Computed values

Ba2ZnN2 (space group I4/mmm, no. 139), (110) face; r2SCAN; ionization potential 2.67 eV